crystal; space group; system; method; result
NaAlSTe; Pmm2; substitutional Bi on the Te site, site fraction 1/8; SevenNet-l3i5 (machine-learned potential); substitution energy 1.17 eV
Pb₃S₂Se; P-3m1; (10-10) surface plane, film thickness 3.7 Å; HSE03; CBM depth below vacuum 3.42 eV